{"formula": "gas-phase oxidative addition Ru(CH3)Cp(CO) + Cl2 → Ru(CH3)CpCl2(CO)", "xc": "r2SCAN-D4//ωB97X-D3(BJ)", "remark": "the same calculation in ωB97M-V missed its lab check on transition metals' reaction enthalpies", "ΔH of reaction at 298 K [kJ/mol]": -276.0}
{"formula": "amorphous Ru50Ti50 with one Ru atom replaced by Mg", "case": "averaged over the different sites", "xc": "PBEsol on r2SCAN geometries", "remark": "not checked against measurements; a learned potential made the glass", "substitution energy relative to bulk Mg and bulk Ru [eV]": 0.99}
{"formula": "(001)-oriented monoclinic ZrO2 after surface hydroxylation (7.5 × 10¹⁴ OH/cm² in bridging sites)", "case": "C atom (in C6H17HfN2O; bonded to 3 H and N; one of 2 alike) of the adsorbed product of the step O-Hf(NEtMe)3* + H2O → O-Hf(NEtMe)2(OH)* + HNEtMe (earlier: Hf(NEtMe)4 binds at O-H and loses NEtMe as HNEtMe), coverage 0.93 × 10¹⁴ cm⁻²", "xc": "r2SCAN ΔSCF on r2SCAN+rVV10 geometries", "remark": "its lab check passed, but had no case like this; the product may have lower forms", "C 1s core-level binding energy (CLBE, from the surface's pre-adsorption vacuum level, aligned to one measured peak) [eV]": 290.18}
{"formula": "P substituting for C close to the interface between SiO2 and 4H-SiC(11-20)", "case": "depth 2.1 Å in 4H-SiC, interface 1", "xc": "HISS", "remark": "one site in one model; the same calculation in HSE06 missed its lab check", "Fermi level above the 4H-SiC VBM at which charge states +1 and 0 have equal formation energy [eV]": 1.56, "Fermi level above the 4H-SiC VBM at which charge states 0 and -1 have equal formation energy [eV]": 2.75}
{"formula": "Hf0.5Zr0.5O2:Mg (Pca2₁, 6.25% cation-site substitution, 3.12% of O sites vacant for charge balance)", "case": "(001) epitaxial film, biaxial strain of -2%, alloy modelled by one Hf15Zr15Mg2O62 SQS, spatially uniform switching via a tetragonal structure", "xc": "LDA", "remark": "not checked against measurements", "barrier height for polarization switching [meV per formula unit]": 23.2, "energy of the switched state relative to the initial state, with the dopant sites unchanged [meV per formula unit]": 11.7, "switched charge density along c divided by two (Ps) [μC/cm²]": 48.8}
{"formula": "the reaction SiH3N(CH3)2* → SiH2N(CH3)2* + H* on Si-terminated NiSi2(111) precovered with 8.7 Cl per nm²", "case": "1.15 nm² cell", "xc": "RPBE//rev-vdW-DF2", "remark": "the surface itself rearranges; the layer rearranges into a higher form than its reference, and a lower one may exist", "apparent activation barrier, referenced to the gas-phase reactant [eV]": 2.50}
{"formula": "amorphous InGaZnO_x (In/Ga/Zn molar ratio 3/2/1)", "case": "In atom (with a share of the trapped electrons; neighbours O at 2.18, 2.18, 2.18 and 2.31 Å; nearest metal In at 2.84 Å; 3.67 Å from the defect) at an O vacancy holding one H (charge -1; as H on metal; the missing O was bonded to 1 In, 1 Ga and 1 Zn; nearest metals Zn at 1.9 Å, Ga at 1.9 Å, In at 2.2 Å, Ga at 3.2 Å and In at 3.7 Å)", "xc": "r2SCAN", "remark": "a learned potential made the glass; metals trap two of the electrons, and in HSE06 such forms are almost never as stable as charge +1", "additional s electron count in the atom's sphere compared with its defect-free value": 0.13}
{"formula": "monoclinic HfO2", "case": "Si–N complex (Si_Hf–N_i), charge +2, spin 1/2, about C1 symmetry, nucleus: Hf with 7 O at 1.99 to 2.26 Å, 3.2 Å from the atom with the most spin", "xc": "HSE06", "remark": "the isotropic part lacks core polarization", "Hf-177 isotropic HFCC [MHz]": 5.80, "axial part (A∥ − A_iso)/2 of the ¹⁷⁷Hf hyperfine tensor [MHz]": 0.89}
{"formula": "amorphous Ga-Zn oxide (Ga:Zn = 5:1)", "case": "Ga atom (bonded to 4 O; 3.38 Å from the defect) at interstitial H (charge +1; as a hydroxyl; nearest metals Ga at 2.3 Å, Ga at 2.3 Å, Ga at 2.5 Å, Ga at 3.3 Å and Ga at 3.3 Å)", "xc": "r2SCAN", "remark": "such values missed their lab check; a learned potential made the glass", "C_Q (e²qQ/h) of ⁷¹Ga [MHz]": 18.9, "electric field gradient asymmetry parameter": 0.18}
{"formula": "amorphous InGaZnO_x (In/Ga/Zn molar ratio 2/1/3)", "case": "O atom (bonded to 2 In and 2 Zn; 2.79 Å from the defect) at an O vacancy with one H 3.7 Å away (charge +1; as H on metal; the missing O was bonded to 3 In and 2 Zn; the metals nearest to the vacant site are Zn at 2.2 Å, In at 2.2 Å, In at 2.3 Å, In at 2.5 Å and Zn at 2.5 Å)", "xc": "r2SCAN", "remark": "not checked against measurements; a learned potential made the glass; without the cell's charged background, about 0.2 eV higher per unit of positive charge; with the core hole its sign may differ", "O 1s binding energy shift without final-state effects, relative to the O average in the defect-free film [eV]": 0.33, "initial-state O 1s core-level shift (CLS) from the same atom's binding energy in the pristine structure [eV]": -0.03}
{"formula": "reaction Hf(N(CH3)2)3(Cp)* → Hf(cyclo[CCHCHCHCH])(N(CH3)2)3* + H* on Si-terminated HfSi(210) (axes b < c < a)", "xc": "harmonic transition-state theory on RPBE//rev-vdW-DF2", "remark": "an adsorbate's ring lies on the surface, and has nearly left its metal", "lg(k_rev/s⁻¹) at 300 °C, site-normalised, unit coverages": 0.6}
{"formula": "CH3CH2I(ads) → C2H5(ads) + I(ads) on Ir(111) at an I precoverage of 4.8 nm⁻²", "case": "surface cell area 1.03 nm²", "xc": "rev-vdW-DF2", "remark": "further bonds break past the saddle", "C-I bond length in the transition state (breaking bond) [angstrom]": 2.70, "rigid-slab imaginary frequency at the first-order saddle point, given as a positive number [cm^-1]": 121, "net Bader charge on the adsorbate in the activated complex [e]": 0.17, "ZPE correction to the forward barrier [eV]": -0.15}
{"formula": "amorphous form of Ga2O3", "case": "Ga atom (with a share of the trapped electrons; neighbours O at 1.86, 1.97 and 1.97 Å; nearest metal Ga at 2.62 Å; 1.56 Å from the defect) at an O vacancy (charge 0; the missing O was bonded to 3 Ga; nearest metals Ga at 1.6 Å, Ga at 1.7 Å, Ga at 1.8 Å, Ga at 3.2 Å and Ga at 3.4 Å)", "xc": "HSE06 ΔSCF on r2SCAN geometries", "remark": "not checked against measurements; a learned potential made the glass", "XPS chemical shift ΔEb of the Ga 2p level relative to its mean in the defect-free film [eV]": -0.59}
{"formula": "IrCl3 on the Si-terminated IrSi(011) surface (axes b < a < c) with a precoverage of 19.1 Ir per nm²", "case": "surface cell area 1.57 nm²", "xc": "RPBE//rev-vdW-DF2", "remark": "the same calculation in rev-vdW-DF2 missed its lab check on clean surfaces; the surface itself rearranges; an adsorbed state may be short-lived; it may split as it lands", "surface binding energy of the adsorbate, Eb (negative if bound) [eV]": -4.60}
{"formula": "HI adsorbed on Ru(0001) precovered with 2.9 CH2CHCH2 per nm²", "case": "1.02 nm² cell", "xc": "RPBE//rev-vdW-DF2", "remark": "the same calculation in rev-vdW-DF2 missed its lab check on clean surfaces; an adsorbed state may be short-lived", "ΔΔE_ads vs. clean surface (positive = weaker binding) [eV]": 0.42}
{"formula": "gas-phase reaction of Nb((CH3)3CN)(N(CH3)2)3 with CH3OH to form the addition product Nb((CH3)3CNH)(N(CH3)2)3(CH3O)", "xc": "ωB97X-D3(BJ)", "q_Hirshfeld(Nb) in the product [e]": 0.87}